α-cristobalite SiO2(101) with single silanols (one OH per surface Si) at 4.9 per nm², reaction Hf-O-H* + Hf(NMe2)4 → Hf-O-Hf(NMe2)3* + HNMe2 (next cycle's ligand exchange; following O-H* + HfCl4 → O-HfCl3* + HCl and then O-HfCl3* + H2O → O-HfCl2(OH)* + HCl and then O-HfCl2(OH)* + H2O → O-HfCl(OH)2* + HCl and then O-HfCl(OH)2* + H2O → O-Hf(OH)3* + HCl; the grafted Hf is bonded to one O and one OH of the surface), 1.63 nm² cell by ωB97M-V//r²SCAN+rVV10 (remark: r2SCAN+rVV10 missed its lab check on barriers; a lower path may exist; other bonds change too) → activation energy from the adsorbed state 0.24 eV, relative energy of the transition state (zero = separated reactants) -1.98 eV, Ea,rev (from adsorbed products) 1.15 eV, overall activation energy, largest rise from any state to a later one, with desorption included 1.50 eV
a-InGaZnO4, O atom (of a hydroxyl; neighbours Zn at 1.99 Å (which has 4 O), In at 2.18 Å (6 O), Zn at 2.31 Å (5 O); H at 0.978 Å; 0.98 Å from the defect) at interstitial H (charge +1; as a hydroxyl; nearest metals Zn at 2.3 Å, In at 2.5 Å, Zn at 2.6 Å, Ga at 2.6 Å and Zn at 2.8 Å), 1 eV broadening, energy scale calibrated to ZnO's measured peak by LAK with a full core hole on r²SCAN geometries (remark: such values missed their lab check; a learned potential made the glass) → O K-edge onset energy (σ = 0.25 Mb) 533.31 eV, E_centroid (O K-edge XAS, 528–548 eV) 539.51 eV, position of the 1st of 3 absorption peaks at the O K edge 535.8 eV, E_peak (O K-edge XAS, 2nd of 3 peaks) 538.2 eV, position of the 3rd of 3 oxygen K-edge X-ray absorption peaks 546.4 eV